The dilute limit of O doping in scandium titanium carbide Sc3Ti3C4 (No. 12) was studied in r2SCAN, where its heat of solution of O on C's site equals -6.53 eV, its heat of solution of O on C's site at saturation equals 0.32 eV and its change of volume by one atom of O on C's site equals -3.1 Å³.